Task: estimate the RPBE on r2SCAN geometries result for dissolved Mn in VN (P-6m2) (rich limits set by the pure elements or spontaneous vacancies, ignoring other compounds) (remark: the same calculation in r2SCAN missed its lab check; this route is in doubt).
Answer: equilibrium activation energy of diffusion by N vacancies, from its most stable site (V-rich) 6.08 eV and equilibrium activation energy of diffusion by N vacancies, from its most stable site (N-rich) 11.92 eV

Q: What does optB86b-vdW on r2SCAN geometries give for Mn dissolved in NbN (niobium nitride) (P6̄m2) (rich limits set by the pure elements or spontaneous vacancies, ignoring other compounds) (remark: the same calculation in r2SCAN missed its lab check; this route is in doubt)?
A: The equilibrium activation energy of diffusion by N vacancies, from its most stable site (Nb-rich) is 6.72 eV and the equilibrium activation energy of diffusion by N vacancies, from its most stable site (N-rich) is 14.74 eV.